Computed values

Q: What does AM05 give for Sc₂Se₃ (space group Pnma, No. 62)?
A: The ΔEf is -1.59 eV atom⁻¹.

Task: estimate the HSE06 result for Co₂B (space group I4/mcm, No. 140).
Answer: ΔEf -0.11 eV atom⁻¹

Q: What does r2SCAN give for Co₃RuPd₄Si₄ (space group I4̄2m, No. 121)?
A: The ΔEf is -0.44 eV atom⁻¹.

Task: estimate the PET-MAD-S 1.6 (machine-learned potential) result for Ta₈Hg (space group I4/mmm, No. 139).
Answer: ΔEf 0.05 eV atom⁻¹

Q: What does r²SCAN+SOC give for Ta₂GeSi₃ (space group Cm, No. 8)?
A: The ΔEf is -0.30 eV atom⁻¹.

Q: What does HSE06 give for NaGeAs (space group P6₃mc, No. 186)?
A: The ΔEf is -0.32 eV atom⁻¹.

Q: What does WC give for La₂InAl (space group P4/mmm, No. 123)?
A: The ΔEf is -0.41 eV atom⁻¹.

Task: estimate the AM05 result for W₂NbIr (space group Ama2, No. 40) (remark: doubtful: it includes the strain energy of another functional's geometry).
Answer: ΔEf -0.15 eV atom⁻¹

Q: What does r²SCAN+SOC give for MgZnSeTe (space group R3m) (remark: doubtful: it includes the strain energy of another functional's geometry)?
A: The ΔEf is -0.99 eV atom⁻¹.

Q: What does r²SCAN+SOC give for WNb₂Al₉ (space group Fmmm, No. 69)?
A: The ΔEf is -0.36 eV atom⁻¹.

Task: estimate the rMS-RPBEl result for LaNi₂Al₃ (space group P6/mmm, No. 191).
Answer: ΔEf -0.58 eV atom⁻¹

Task: estimate the PET-OMat-S (machine-learned potential) result for RuNi₂Cu (space group P6̄m2, No. 187).
Answer: ΔEf 0.11 eV atom⁻¹

Task: estimate the AM05 result for RbKPdBr₄ (space group Pmmm, No. 47).
Answer: ΔEf -1.35 eV atom⁻¹

Q: What does r2SCAN give for V₃Mn₆Zn₂Cd (space group Cmmm, No. 65) (remark: doubtful)?
A: The ΔEf is -0.16 eV atom⁻¹.

Task: estimate the HSE06 result for Hf₂ZrPt₃Ni₃Zn₃ (space group Imm2, No. 44).
Answer: ΔEf -0.71 eV atom⁻¹

Q: What does MS-PBEl give for SrZn₂Al₂ (space group I4/mmm, No. 139) (remark: doubtful: it includes the strain energy of another functional's geometry)?
A: The ΔEf is -0.27 eV atom⁻¹.

Q: What does SevenNet-l3i5 (machine-learned potential) give for CdAl₂O₄ (space group P4̄2m, No. 111)?
A: The ΔEf is -2.36 eV atom⁻¹.
Experimentally, CdAl2O4 (cubic) has a formation enthalpy of -1916.9 kJ/mol (298 K).

Q: What does HSE06 give for Cu₂Sc₂SO₃ (space group Cm, No. 8) (remark: doubtful: it includes the strain energy of another functional's geometry)?
A: The ΔEf is -2.20 eV atom⁻¹.

Q: What does MACE-MPA-0 (machine-learned potential) give for MgSn₅ (space group P6̄m2, No. 187)?
A: The ΔEf is 0.02 eV atom⁻¹.

Task: estimate the HSE06+D3(BJ) result for HfZrTiS6 (space group Cm).
Answer: ΔEf -1.76 eV atom⁻¹

Task: estimate the LDA result for Ta₂WMoP₄ (space group Pmm2, No. 25) (remark: doubtful: it includes the strain energy of another functional's geometry).
Answer: ΔEf -0.82 eV atom⁻¹

Task: estimate the MACE-MPA-0 (machine-learned potential) result for LaHfPd2Ga2 (space group P-3m1).
Answer: ΔEf -0.80 eV atom⁻¹

Task: estimate the optB88-vdW result for In₃Ge (space group I4/mmm, No. 139).
Answer: ΔEf 0.11 eV atom⁻¹

Task: estimate the HSE06 result for In3VO4 (space group Imm2).
Answer: ΔEf -1.49 eV atom⁻¹

Q: What does MACE-MPA-0 (machine-learned potential) give for Au₂Cu₃ (space group R3̄m, No. 166)?
A: The ΔEf is 0.06 eV atom⁻¹.

Task: estimate the MACE-MPA-0 (machine-learned potential) result for TaMo (space group C2/m, No. 12).
Answer: ΔEf -0.16 eV atom⁻¹

Task: estimate the r2SCAN result for HfMoN (space group P4/nmm, No. 129).
Answer: ΔEf -1.28 eV atom⁻¹

Task: estimate the mBEEF result for KNaTl₂I₄ (space group P2/m, No. 10).
Answer: ΔEf -1.23 eV atom⁻¹

Task: estimate the PET-OMAD-S (machine-learned potential) result for Na₂HgSiSSe₃ (space group Cm, No. 8).
Answer: ΔEf -0.68 eV atom⁻¹

Task: estimate the SevenNet-0 (machine-learned potential) result for ZrTi₂TaN₄ (space group P2/m, No. 10).
Answer: ΔEf -1.56 eV atom⁻¹

Q: What does r²SCAN+rVV10 give for CsRb₃Pb₄Br₁₂ (space group Pm, No. 6) (remark: doubtful: it includes the strain energy of another functional's geometry)?
A: The ΔEf is -1.66 eV atom⁻¹.

Q: What does PET-OMat-S (machine-learned potential) give for TiAu₄ (space group I4/m, No. 87)?
A: The ΔEf is -0.31 eV atom⁻¹.